DFT results

Ta4Nb3 [P6/mmm]
functional: DFT-HSE06
lowest optical phonon at the zone centre (negative if imaginary): 79.43 cm⁻¹

β1-Cu3Al, -1.5% uniaxial deformation along [111]
functional: EAM (force field)
lowest optical phonon at the zone centre (negative if imaginary): 215.5 cm⁻¹

monoclinic Zn3PBrI2 [Pm, #6]
functional: DFT-r2SCAN
lowest optical phonon at the zone centre (negative if imaginary): 37.95 cm⁻¹
mean electronic relative permittivity: 5.091
long-wavelength refractive index (mean over directions): 2.256

cubic TlPN2 [Fd-3m, #227], at the lattice parameters of CsPN2
functional: DFT-PBEsol
lowest optical phonon at the zone centre (negative if imaginary): -190.4 cm⁻¹

hexagonal MgScAu2 [P6_3/mmc, #194]
functional: DFT-PBEsol
lowest optical phonon at the zone centre (negative if imaginary): 49.00 cm⁻¹
resistivity from phonons at 300 K (in the basal plane): 20.89 μΩ cm
resistivity from phonons at 300 K (along c): 23.99 μΩ cm
electron-phonon coupling constant λ: 0.345
electrons' mean free path at 300 K: 6.292 nm

trigonal KCu3Se2 [P-3m1, #164]
functional: DFT (LDA)
remark: doubtful: it relaxed to a cell whose proportions differ from the given one's by over 8%
lowest optical phonon at the zone centre (negative if imaginary): 56.99 cm⁻¹

trigonal HfSn2S3Se3 [P3m1, #156]
functional: rVV10
lowest optical phonon at the zone centre (negative if imaginary): 19.58 cm⁻¹

tetragonal Mo4CuGa [I422, #97]
functional: PET-OMat-S (machine-learned potential)
lowest optical phonon at the zone centre (negative if imaginary): 90.91 cm⁻¹

orthorhombic Zr3SiSe [Cmcm, #63]
functional: DFT-r2SCAN
lowest optical phonon at the zone centre (negative if imaginary): 80.53 cm⁻¹

rhombohedral ordered Cd0.2Mg0.8S0.4Se0.6 [R3m, #160]
functional: PET-OMAD-S (machine-learned potential)
lowest optical phonon at the zone centre (negative if imaginary): 29.28 cm⁻¹

hexagonal CSi3 [P-6m2, #187], under biaxial strain of +2.25% in the (0001) plane, other dimensions fixed
functional: DFT-HSE06
lowest optical phonon at the zone centre (negative if imaginary): 90.70 cm⁻¹

orthorhombic Ga2Al4N3As3 [Pmm2, #25]
functional: DFT-PBEsol
lowest optical phonon at the zone centre (negative if imaginary): 54.52 cm⁻¹

rhombohedral LaF2I [R-3m, #166]
functional: HSE06+D3
lowest optical phonon at the zone centre (negative if imaginary): 38.01 cm⁻¹

orthorhombic InGa4As4Bi [Imm2, #44]
functional: PET-MAD-S 1.6 (machine-learned potential)
lowest optical phonon at the zone centre (negative if imaginary): 43.95 cm⁻¹
mean lattice thermal conductivity at 300 K: 10.52 W/(m K)
mean lattice thermal conductivity at 300 K with a single isotope of each element: 10.63 W/(m K)

hexagonal TaPdGe [P6_3mc, #186]
functional: DFT-PBEsol
lowest optical phonon at the zone centre (negative if imaginary): 55.11 cm⁻¹

tetragonal AlBP2 [P-4m2, #115], pressurized to 8 GPa
functional: DFT-PBEsol
lowest optical phonon at the zone centre (negative if imaginary): 159.1 cm⁻¹

rhombohedral Ag7TaO6 [R3, #146]
functional: MACE-MPA-0+D3(BJ) (machine-learned potential)
lowest optical phonon at the zone centre (negative if imaginary): 27.78 cm⁻¹

Mg3ZrPt4 [Im-3m]
functional: PET-OMat-S (machine-learned potential)
lowest optical phonon at the zone centre (negative if imaginary): 44.76 cm⁻¹

PbMgSSe [R3m]
functional: DFT-PBEsol
lowest optical phonon at the zone centre (negative if imaginary): 73.61 cm⁻¹

cubic MgLu3O [Pm-3m, #221], biaxially strained by +2% in the (111) plane
functional: DFT-HSE06
lowest optical phonon at the zone centre (negative if imaginary): 97.77 cm⁻¹

monoclinic PS [C2/c, #15], pressurized to 4 GPa
functional: vdW-DF-C09
lowest optical phonon at the zone centre (negative if imaginary): -46.37 cm⁻¹

trigonal ScGe2BiSe5 [P3m1, #156]
functional: rVV10
lowest optical phonon at the zone centre (negative if imaginary): 27.50 cm⁻¹

cubic LiScAuTl [F-43m, #216]
functional: DFT-PBEsol
lowest optical phonon at the zone centre (negative if imaginary): 115.3 cm⁻¹
mean lattice thermal conductivity at 300 K: 4.085 W/(m K)
mean lattice thermal conductivity at 300 K with a single isotope of each element: 4.104 W/(m K)

monoclinic Sr4GeTeI2 [P2/m, #10], -3% uniaxial deformation along [100]
functional: DFT-r2SCAN
lowest optical phonon at the zone centre (negative if imaginary): 39.77 cm⁻¹

trigonal ordered GaP0.25As0.75 [P3m1, #156]
functional: DFT-PBEsol
lowest optical phonon at the zone centre (negative if imaginary): 49.23 cm⁻¹
mean lattice thermal conductivity at 300 K: 28.29 W/(m K)
lattice thermal conductivity across the c axis at 300 K: 30.41 W/(m K)
mean lattice thermal conductivity at 300 K with a single isotope of each element: 28.79 W/(m K)

Mg2Sc2Cu [I4/mmm], -0.5% uniaxial strain along [100]
functional: DFT-PBEsol
lowest optical phonon at the zone centre (negative if imaginary): 122.7 cm⁻¹

Ga3AlPAs3 [P3m1], -2% biaxial strain in the (0001) plane
functional: DFT-HSE06
lowest optical phonon at the zone centre (negative if imaginary): 52.52 cm⁻¹

LiTaO2 [P63/mmc]
functional: DFT-PBEsol
lowest optical phonon at the zone centre (negative if imaginary): 53.16 cm⁻¹
mean electronic relative permittivity: 7.707
long-wavelength refractive index (mean over directions): 2.776
birefringence (extraordinary less ordinary index): -1.158

tetragonal Hg2GeTe4 [I-4, #82], applied [001]–[100] shear of +1.12%
functional: DFT-HSE06
lowest optical phonon at the zone centre (negative if imaginary): 34.85 cm⁻¹

orthorhombic indium tantalate [Cmmm, #65], +2% uniaxial deformation along [100]
functional: DFT-r2SCAN
lowest optical phonon at the zone centre (negative if imaginary): 64.16 cm⁻¹
mean lattice thermal conductivity at 300 K: 18.05 W/(m K)
mean lattice thermal conductivity at 300 K with a single isotope of each element: 18.07 W/(m K)

monoclinic FrBrCl [C2/m, #12], pressurized to 2 GPa
functional: DFT-r2SCAN
lowest optical phonon at the zone centre (negative if imaginary): 19.68 cm⁻¹
mean electronic relative permittivity: 3.522
long-wavelength refractive index (mean over directions): 1.877

rhombohedral ordered In0.8Ga0.2As0.2P0.8 [R3m, #160]
functional: DFT-PBEsol
lowest optical phonon at the zone centre (negative if imaginary): 35.45 cm⁻¹
mean lattice thermal conductivity at 300 K: 18.81 W/(m K)
lattice thermal conductivity across the c axis at 300 K: 21.04 W/(m K)
mean lattice thermal conductivity at 300 K with a single isotope of each element: 18.92 W/(m K)